DFT results

With r²SCAN+rVV10, we obtain for SiCl4 adsorbed on monolayer WSe2 (freestanding) (coverage 0.66 per nm², intact) a smallest interatomic distance between non-bonded adsorbate Cl and surface Se atoms of 3.82 Å and a largest Δr(Si–Cl) upon adsorption of 0.002 Å.